r2SCAN+D3(BJ) gives Bi2SnSe5 (P1) a formation enthalpy of -0.3 eV per atom.
HSE06+D3(BJ) predicts that Ga2IClBr4 (P1) has a formation enthalpy of -1.1 eV per atom.